Simulation summary

At the PBEsol on HSE06 geometries level, a substitutional Ga impurity at the Sn site neighboring a substitutional In impurity at the Sn site in rutile SnO2 (charge -1, spin 1/2, about Cs symmetry, nucleus: Sn with 6 O at 2.01 to 2.16 Å, 2.16 Å from the atom with the most spin) (remark: the isotropic part lacks core polarization) shows an isotropic ¹¹⁹Sn hyperfine coupling constant A_iso of 171 MHz and an anisotropic ¹¹⁹Sn hyperfine coupling constant b (A∥ = a + 2b) of 4.79 MHz.